{"formula": "wurtzite AlN", "sg": "P63mc", "case": "S on N's site next to S on N's site, charge 0", "xc": "r2SCAN", "remark": "such values missed their lab check", "initial-state N 1s BE shift vs. pristine bulk (one atom, 4.5 Å from defect center) [eV]": -0.18, "initial-state N 1s BE shift vs. pristine bulk (one atom, 5.1 Å from defect center) [eV]": 0.46}
{"formula": "alpha-GaN", "case": "Li at an interstitial site complexed with Ca on the Ga site (Li_i–Ca_Ga), q = 0", "xc": "r2SCAN", "remark": "such values missed their lab check", "initial-state N 1s BE shift vs. pristine bulk (one atom, 0.2 Å from defect center) [eV]": -0.78, "initial-state N 1s BE shift vs. pristine bulk (one atom, 3.1 Å from defect center) [eV]": 0.17, "initial-state N 1s core-level binding-energy shift relative to the perfect crystal, averaged over 2 atoms 3.2 Å from the defect center [eV]": 0.22, "initial-state N 1s core-level binding energy shift relative to the pristine crystal, averaged over 2 atoms at 3.5 Å from the defect center (lower value of 2 inequivalent site types at that distance) [eV]": -1.11, "initial-state ΔE_B(N 1s) w.r.t. perfect crystal (one atom at r = 3.5 Å from defect center, higher-valued of 2 site types at this r) [eV]": -1.03, "initial-state N 1s BE shift vs. pristine bulk (one atom, 4.3 Å from defect center) [eV]": 0.30}
{"formula": "h-BN", "case": "B vacancy defect complexed with Si on the B site (Vac_B–Si_B), expt. lattice, Q = -2", "xc": "r2SCAN", "remark": "such values missed their lab check", "initial-state ΔE_B(N 1s) w.r.t. perfect crystal (one atom at r = 2.8 Å from defect center, higher-valued of 2 site types at this r) [eV]": -1.25, "initial-state N 1s BE shift vs. pristine bulk (one atom, 3.0 Å from defect center) [eV]": -3.02, "initial-state N 1s BE shift vs. pristine bulk (one atom, 3.3 Å from defect center) [eV]": -1.71, "initial-state N 1s BE shift vs. pristine bulk (one atom, 3.6 Å from defect center) [eV]": -2.20, "initial-state N 1s BE shift vs. pristine bulk (one atom, 4.6 Å from defect center) [eV]": -1.98, "initial-state N 1s BE shift vs. pristine bulk (one atom, 5.1 Å from defect center) [eV]": -1.94}
{"formula": "β-Si3N4", "case": "Rh at an interstitial site (Rh_i), q = -3", "xc": "r2SCAN", "remark": "such values missed their lab check; metastable, as the same atoms form a lower defect", "initial-state N 1s BE shift vs. pristine bulk (one atom, 2.6 Å from defect center) [eV]": -1.01, "initial-state N 1s BE shift vs. pristine bulk (one atom, 2.7 Å from defect center) [eV]": -0.71, "N 1s binding energy shift from the defect-free crystal in the initial-state approximation, for one atom 2.8 Å from the defect centre (lower value of 2 site types at this distance) [eV]": -2.43, "initial-state N 1s core-level binding energy shift relative to the pristine crystal, averaged over 2 atoms at 2.8 Å from the defect center (higher value of 2 inequivalent site types at that distance) [eV]": -2.16, "initial-state N 1s core-level binding-energy shift relative to the perfect crystal, averaged over 2 atoms 2.9 Å from the defect center [eV]": -1.67, "initial-state N 1s core-level binding-energy shift relative to the perfect crystal, averaged over 2 atoms 3.2 Å from the defect center [eV]": -0.93}